First-principles data

Formula  Symmetry  Method  Remark  Formation energy [eV atom⁻¹]
Y3GeC  Pm-3m, No. 221  LDA  doubtful: it includes the strain energy of another functional's geometry  -0.64
In3Al4AsBi6  R3m  r2SCAN  -  -0.06
MgY2Ni9  R3m, No. 160  HSE06  doubtful: it includes the strain energy of another functional's geometry  -0.34
NbPt2Co  P4/mmm, No. 123  HSE06  -  -0.35